Calculated properties

Formula; Symmetry; Method; Remark; ΔH_f [eV per atom]
AgAuTi; I4mm; PBEsol; -; -0.26
Pt2Zr2TiHfSi6; Cm; r²SCAN; doubtful: it includes the strain energy of another functional's geometry; -0.61
SbInO3; Pnma; LAK; doubtful: it includes the strain energy of another functional's geometry; -1.66
RhBaRbF6; F-43m; RPA@r²SCAN; -; -2.83
Pb5Se2S2Te; Immm; PET-OMat-S (machine-learned potential); -; -0.50
Al4LaCa; F-43m; mBEEF; -; -0.42
Rh5Hf; Cmmm; RPA@r²SCAN; -; -0.46
La3GeS2; C2/c; r²SCAN; -; -2.02
HfAg2SeO6; R3; LDA; doubtful: it includes the strain energy of another functional's geometry; -1.42
Mg2Sn2SeTe3; P3m1; rev-vdW-DF2; -; -0.44
AlPd5; Pmmn; PBEsol; -; -0.44
Y4S3O4; Amm2; vdW-DF-cx; doubtful: it includes the strain energy of another functional's geometry; -3.19
Na2SiS3; C2/m; PET-MAD-S 1.6 (machine-learned potential); -; -1.19
SrAsP; Pna21; WC; doubtful: it includes the strain energy of another functional's geometry; -0.68
SnCo6Hf; P4/mmm; PBEsol; -; -0.04
SnCu4Ni2Sb7; Pm; mBEEF; doubtful: it includes the strain energy of another functional's geometry; -0.06
Ti8Co6PdPt; P2/m; TM; doubtful: it includes the strain energy of another functional's geometry; -0.43
Cd3Mg3TeS3Se2; Cm; SevenNet-l3i5 (machine-learned potential); -; -0.91
Ag2Mn3Rh; Pm; PET-OMat-S (machine-learned potential); doubtful; 0.21
Nb6Ti7; R-3m; SevenNet-l3i5 (machine-learned potential); -; 0.14
PdNiInSb; P4mm; r²SCAN; -; -0.16
BiOsSr2O6; R-3; LDA; -; -2.25
ZnHgSe2; P63mc; PET-OMat-S (machine-learned potential); -; -0.42
PbSn3Ag2As6; P1; LDA; doubtful: it includes the strain energy of another functional's geometry; 0.10